Formula; Space group; System; Theory; Remark; Result
Au8Ge; I4/mmm; (110) surface, 12.3 Å film; DFT (PBEsol); -; work function 5.08 eV
tetragonal Zr2RuZn intermetallic; P4/mmm; (110) surface plane, 6.9 Å film; HISS; doubtful: it includes the strain energy of another functional's geometry; surface energy 2.04 J m⁻²
orthorhombic CaRuGa2 intermetallic; Pnma; (100) surface plane, 11.0 Å film; HISS; doubtful; work function 4.21 eV
tetragonal CaZnSiGeN4; I-4; -; DFT (PBEsol); -; "second-order elastic constant C44 110.1 GPa; highest Γ-point phonon frequency of the simulation cell 818.2 cm^-1; energy relative to the composition-weighted average of CaZnSi2N4 and CaZnGe2N4 in their I-4 forms 13.66 meV atom⁻¹; Voigt-Reuss-Hill Poisson ratio ν_VRH 0.320; aggregate compressional wave velocity V_P 7.160 km/s; shear sound speed (polycrystalline) 3.687 km/s"
orthorhombic barium magnesium oxide (BaMg2O3); Immm; (100) surface plane, 3.5 Å film; HISS; -; ionisation energy 5.54 eV
rhombohedral lutetium indium oxide (Lu3InO6); R-3; -; DFT (r2SCAN); -; effective mass of electrons 0.39 m_e
monoclinic hafnium zirconium oxide (HfZrO); P2/m; -; SCAN+rVV10; doubtful: it includes the strain energy of another functional's geometry; energy relative to the composition-weighted average of Zr2O and Hf2O in their Pnnm forms 4.919 meV atom⁻¹
tetragonal Ba2InO3Cl (100) surface; P4/nmm; 10.5 Å film; SevenNet-0 (machine-learned potential); -; surface energy 0.64 J m⁻²